Computed values

P-31m Ta2N(0001) on Pmc21 AlGaN2(010) [wurtzite (10-10)], fit 2 was studied in r2SCAN+rVV10 with HSE06 band edges (remark: this method failed a lab check: a barrier's change between two metals on one substrate), where its Schottky barrier Φ_n equals 1.83 eV and its Schottky barrier Φ_p equals 2.56 eV.